DFT results

amorphous In-Ga mixed oxide with a molar In-to-Ga ratio of 1:5, Ga atom (bonded to 5 O; to 4 O without the defect; 2.23 Å from the defect) at interstitial H (charge -1; as a hydroxyl; nearest metals Ga at 2.2 Å, Ga at 2.3 Å, Ga at 2.3 Å, Ga at 2.6 Å and Ga at 2.7 Å)
functional: r2SCAN
remark: not checked against measurements; a learned potential made the glass; metals trap two of the electrons, and in HSE06 such forms are almost never as stable as charge +1; includes a lasting rearrangement of the glass; without the cell's charged background, about 0.2 eV higher per unit of positive charge; with the core hole its sign may differ
initial-state Ga 1s core-level shift (CLS) from the mean Ga binding energy in the defect-free film: -0.23 eV
Ga 1s binding energy shift without final-state effects, relative to the same atom in the absence of the defect: -0.15 eV

amorphous Ga-Zn mixed oxide with a molar Ga-to-Zn ratio of 5:1, Ga atom (bonded to 4 O; 3.61 Å from the defect) at an O vacancy holding one H (charge -1; as H on metal; the missing O was bonded to 3 Ga; nearest metals Ga at 1.6 Å, Ga at 2.1 Å, Ga at 2.2 Å, Zn at 3.2 Å and Ga at 3.6 Å)
functional: r2SCAN
remark: not checked against measurements; a learned potential made the glass; metals trap two of the electrons; without the cell's charged background, about 0.2 eV higher per unit of positive charge; with the core hole its sign may differ
initial-state Ga 1s core-level shift (CLS) from the mean Ga binding energy in the defect-free film: 0.12 eV
Ga 1s binding energy shift without final-state effects, relative to the same atom in the absence of the defect: -0.14 eV